Calculated properties

Calculations on monoclinic Hg$_2$ZnSeTe$_2$ in #8 with r²SCAN yield a unit cell dimension a of 14.67 Å, a unit cell dimension b of 4.446 Å, a c of 6.299 Å, a density of 7.144 g/cc, an average nearest-neighbour interatomic distance of 2.602 Å and a conventional-cell β of 115.1 °. Calculations on PtCu2Al in I-4m2 with rev-vdW-DF2 yield a DOS within ~0.2 eV of E$_F$ of 0.337 states/eV per atom and a mean magnitude of the group velocity on the Fermi surface of 7.972 10⁵ m/s. Calculations on a neutral Hf vacancy in tetragonal Hf$_2$CoNi$_3$Si$_4$ in #115 (calculated in a cell of 40 atoms) with r²SCAN yield an average nearest-neighbor outward relaxation at the defect site of -0.003 Å and a maximum host-atom displacement of 0.045 Å. With r2SCAN+rVV10, we obtain for a 2D form of monoclinic ordered WSe$_{0.5}$Te$_{1.5}$ in #10 (4L) an orientationally averaged effective hole mass (harmonic average) of 1.449 m_0. With GGA-PBEsol, we obtain for a (100) film of Sr2RhCuO6 (about 10 Å thick, with N for the outermost O) a net magnetization of 0.28 Bohr magnetons per atom. Calculations on tetragonal Mn$_2$AlSi in #123 with PET-OMat-S (machine-learned potential) yield a formation enthalpy of -0.35 eV per atom. Calculations on a 2D form of orthorhombic VSe$_2$ (vanadium diselenide) in #64 (4L) with rVV10 yield an average nearest-neighbour interatomic distance of 2.524 Å, a vertical distance between the top and bottom atoms of 22.42 Å and a mean layer spacing of 6.402 Å. Calculations on the (100) surface of Pb4SSe3 in P21/m (8.6 Å film) with TASK yield an ionisation energy of 4.64 eV. With GGA-PBEsol, we obtain for a neutral Mg interstitial in MgTlO6I in P312 (27-atom cell, from the pure elements) a defect formation energy of -3.44 eV. With r2SCAN+SOC, we obtain for a neutral In vacancy (next to 3 As and 1 P) in orthorhombic ordered InP$_{0.5}$As$_{0.5}$ in #29 (vs. pure elements, 32 atoms/cell) (remark: doubtful: it includes the strain energy of another functional's geometry) a defect formation energy of 3.00 eV. With r²SCAN, we obtain for monoclinic FeSb$_2$F$_8$ in #12 a V/N of 14.9 Å³/atom. Calculations on Zr6Ru5Pd in C2/m with GGA-PBEsol yield a DOS within ~0.4 eV of E$_F$ of 0.580 states/eV per atom. Calculations on a (100)-oriented tetragonal LaZnPO surface in #129 (film thickness 8.0 Å) with N12-SX yield a calculated min. direct gap of 2.126 eV. Experiment gives bulk LaZnPO (P4/nmm) a band gap of 1.5 eV (approximate). Calculations on a (100)-oriented orthorhombic SrZn$_2$InGa surface in #44 (film thickness 8.7 Å) with r²SCAN yield a DOS within ~0.2 eV of E$_F$ of 0.407 states/eV per atom. With SCAN+rVV10, we obtain for K-site Cs in tetragonal K$_2$LiScCl$_6$ in #87 (1 out of 10) (remark: doubtful: it includes the strain energy of another functional's geometry) a substitution energy of -0.18 eV. With HSE, we obtain for the (010) surface of AuSn in Pnma (10.7 Å film) a calculated VBM–CBM gap of 0.00 eV. When bulk AuSn (B8_1, P63/mmc) is measured, the band gap is 0 eV (a metal, no gap). Calculations on a neutral B interstitial in Sr3Au9Ag2 in C2/m (28-atom cell) with rVV10 yield a DOS within ~0.4 eV of E$_F$ of 0.327 states/eV per atom. Calculations on Nb substituting for Te in Ba2CuTeO6 in I4/mmm (1 in 4) with r²SCAN (remark: doubtful: two programs disagree under PBEsol) yield a unit cell dimension a of 5.776 Å, a c of 7.999 Å and an atomic volume change ΔΩ/Ω$_0$ of -1.933 %. Calculations on Ca-site Re in triclinic CaGe$_2$O$_5$ (1 out of 4) with OFR2 yield a net spin magnetization integrated over the cell of 3.074 μ_B and a maximum local spin moment of 2.613 μ_B. With GGA-PBEsol, we obtain for the neutral Ga self-interstitial in tetragonal Ca$_2$AgGa$_6$Sn in #115 (vs. pure elements, 30 atoms/cell) a defect formation energy of 1.96 eV. Calculations on Co substituting for Mn in B2 NiMn in Pm-3m (1 in 16) with r²SCAN yield a DOS within ~0.4 eV of E$_F$ of 0.525 states/eV per atom, a degree of spin polarisation around E$_F$ of -40.88 %, a net spin magnetization integrated over the cell of 73.96 μ_B and a maximum local spin moment of 3.841 μ_B. With vdW-DF2, we obtain for a (110)-oriented cubic TiFeIrGa surface in #216 (film thickness 6.3 Å) (remark: doubtful: it includes the strain energy of another functional's geometry) a surface energy of 1.56 J/m^2. With PET-MAD-S 1.6+D3(BJ) (machine-learned potential), we obtain for monoclinic K$_2$Cd$_3$SnP$_4$ in #8 a B$_0$ of 39 GPa. With optB88-vdW, we obtain for the (110) surface of SrSb2 in P21/m (12.7 Å film) (remark: doubtful: it includes the strain energy of another functional's geometry) a surface energy of 0.62 J/m^2.